Calculated properties

* monoclinic HfO2 (P21/c, No. 14), complex formed by a substitutional Y impurity at the Hf site and a substitutional F impurity at the O site, charge +1, spin 1/2, on the O site with 3 Hf at a mean 2.08 Å, about C1 symmetry: r2SCAN on HSE06 geometries spin population summed over all F atoms 0.00 electrons, spin population summed over all Hf atoms -0.04 electrons, spin population summed over all O atoms 1.04 electrons, spin population summed over all Y atoms 0.00 electrons